Computed values

Within r2SCAN, orthorhombic GaAl$_5$SbAs$_5$ (No. 25) (shear strain of +1.5% between the [100] and [010] directions) is found to have a calculated band gap of 1.32 eV.
triclinic C$_{14}$H$_{16}$Cu$_2$N$_8$S$_4$ (No. 2) was studied in CHGNet 0.3.0+D3(BJ) (machine-learned potential) (remark: without LO-TO splitting), where its highest zone-center phonon frequency equals 3473 cm⁻¹.
Within r2SCAN, monoclinic Cs$_2$Se$_5$ (No. 12) (remark: doubtful) is found to have a hole mass (harmonic mean over directions) of 0.569 m_e.
rhombohedral WMoSi$_3$C$_5$ (No. 160) (under biaxial strain of -1.5% in the (0001) plane) was studied in MN15-L, where its density of states within about 0.2 eV of the Fermi level equals 0.319 states/eV per atom.
fcc Kr (Fm-3m) was studied in r2SCAN+rVV10 (remark: doubtful), where its hole mass (harmonic mean over directions) equals 1.811 m_e.
Within r2SCAN, cubic Cr$_3$Ni (No. 223) (under biaxial strain of -0.5% in the (001) plane) is found to have a density of states within about 0.2 eV of the Fermi level of 1.382 states/eV per atom, an energy relative to the unstrained cell of 0.936 meV/atom and a mean in-plane stress, positive in tension of -2.809 GPa.
Within r2SCAN+D3(BJ), monoclinic CuF$_3$ (No. 12) is found to have a largest spin moment on one atom of 1.124 μB and a median energy of the optical transitions of 3.581 eV.
rhombohedral Sb$_2$S$_3$ (No. 167) was studied in HSE06, where its calculated band gap equals 1.53 eV. Measurements on Sb2S3 (orthorhombic) find a band gap of 1.7 eV (0 K, approximate).